AuCuSn2 in Imm2, -3% biaxial strain in the (100) plane | PET-MAD-S 1.6 (machine-learned potential) | cell volume per atom 20.3 Å3/atom
CdBe$_4$S$_5$ in R3m | BLYP | m$_e$* 0.62 m0
monoclinic AlGaO$_3$ | PBEsol | density 4.758 g/cm³ | average nearest-neighbour interatomic distance 1.808 angstrom | unit cell dimension a 12.11 angstrom | b-axis lattice constant 3.000 angstrom | unit cell dimension c 5.718 angstrom | angle β between the conventional lattice vectors a and c 103.5 °
LiCoOSe in R3m | r²SCAN (remark: doubtful: it includes the strain energy of another functional's geometry) | ΔH$_f$ -1.09 eV/atom
TiMo in R-3m, at 3 GPa | AM05 | cell volume per atom 15.4 Å3/atom
SrGaSO2 in P4/mmm | LDA | ΔH$_f$ -1.71 eV/atom
TbGd$_2$Pd in Pnma | PBE+U | cell volume per atom 28.7 Å3/atom
ordered Ta$_{0.5}$Nb$_{0.5}$C in P-6m2, biaxially strained by -0.8% in the (0001) plane | PW91 | density of states within about 0.2 eV of the Fermi energy 0.821 states/eV per atom | mean Fermi speed 3.367 10⁵ m/s | ΔE vs. the undeformed cell 3.191 meV atom⁻¹ | mean in-plane stress (negative in compression) -5.035 GPa
GaYN$_2$ in P3m1 | revPBE | cell volume per atom 15.4 Å3/atom
YC$_6$ in Pm-3m | SevenNet-l3i5 (machine-learned potential) | lowest q = 0 optical phonon frequency ν$_{opt}$ (minus sign if imaginary) -541.2 1/cm
ReMoO$_6$ in P4/mmm, biaxially strained by +2.4% in the (001) plane | PBE | density of states within about 0.2 eV of the Fermi energy 0.168 states/eV per atom | ΔE vs. the undeformed cell 28.33 meV atom⁻¹ | mean in-plane stress (negative in compression) 12.97 GPa
LaYSc$_2$O$_6$ in P-3m1, biaxially strained by +2% in the (10-10) plane | MACE-MPA-0 (machine-learned potential) | cell volume per atom 14.8 Å3/atom